Calculations on Si substituting for O (site 8 of 8) in BiTaO4 [P-1] (1 in 16) with HSE06 hybrid DFT yield an average distance from the impurity site to the 3 nearest atoms of 2.375 angstrom and a relative change in volume per atom of 6.201 %.

Calculations on an I_Te center (3-fold site) in MgGa₂Te₄ [R3̄m, #166] (25% I) with r2SCAN+D3(BJ) yield an average distance from the impurity site to the 3 nearest atoms of 3.007 angstrom and a relative change in volume per atom of -3.089 %.